DFT results

Formula; Functional; Remark; Penetration barrier through the sheet from the most stable site [eV]
single Mo atom on freestanding GaS monolayer with one S vacancy in the top S layer; r2SCAN+rVV10; "not checked against measurements; assumes that the spin changes freely"; 4.23
one Nb atom on free-standing pristine monolayer 1T-SnS2; RPBE on r2SCAN+rVV10 geometries; "not checked against measurements; may not be converged; assumes that the spin changes freely"; 3.69
single Ag atom on freestanding graphene with a double vacancy; RPBE on r2SCAN+rVV10 geometries; "not checked against measurements; leaving the opening costs more"; 1.43
lone iridium atom on a free-standing one-layer 1T-SnS₂ membrane with one missing S atom in the top face; HSE06+rVV10 on r2SCAN+rVV10 geometries; not checked against measurements; 3.06